Calculated properties

the reaction C2H4* → CH2CH* + H* on Si-terminated NbSi2(10-12) by rev-vdW-DF2 (remark: this method missed its lab check) -> energy barrier for the surface reaction from the adsorbed initial state 0.85 eV, transition-state energy referenced to the vapour-phase reactant -0.31 eV
bare Cu(111), C atom (in C6H15InN; bonded to 2 H, N and C) of reacted (3-dimethylaminopropyl)dimethylindium (split into C6H15InN (on Cu) and CH3 (on Cu)), coverage 1.14 per nm² by RPBE ΔSCF on r2SCAN+rVV10 geometries (remark: not checked against measurements; other products may be lower) -> core-level C 1s binding-energy shift (relative to C bonded to 2 H, N and C in gaseous InMe2(dmp), after adding the adsorbate-free surface's work function) -1.01 eV
amorphous In-Ga mixed oxide with a molar In-to-Ga ratio of 1:2, O atom (bonded to 3 Ga; 3.17 Å from the defect) at an O vacancy holding one H (charge -1; as H on metal; the missing O was bonded to 1 In and 3 Ga; nearest metals In at 2.0 Å, Ga at 2.1 Å, Ga at 2.2 Å, Ga at 2.4 Å and Ga at 3.2 Å) by DFT (r2SCAN) (remark: not checked against measurements; a learned potential made the glass; metals trap two of the electrons, and in HSE06 such forms are almost never as stable as charge +1; without the cell's charged background, about 0.2 eV higher per unit of positive charge; with the core hole its sign may differ) -> initial-state ΔBE(O 1s) vs. the O mean in the defect-free film 0.60 eV, initial-state O 1s core-level binding energy shift relative to the same atom in the defect-free structure -0.01 eV
aqueous cleavage of the Si-N bond of Si(OPO(OH)2)(OH)2-NHSiH3 (a cluster model of nitride in phosphoric acid) by OH⁻, extra explicit waters: 3, etchant: 1 M, mechanism: associative by ωB97M-V/C-PCM//B3LYP-D4 (remark: this method missed its lab check; the change with temperature is unreliable; ωB97M-V's Si-N barriers are far below those from measured etch rates) -> per-bond log10 TST rate (rate in s⁻¹) for 1 M etchant at T = 80 °C 2.0